compound & space group & method & remark & energy of mixing from Ag2CuPSe4 and Ag2CuAsSe4 in the I-4 structure [meV/atom] \\
\hline
Ag4Cu2AsPSe8 & #5 & DFT-HSE06 & doubtful: it includes the strain energy of another functional's geometry & 0.238 \\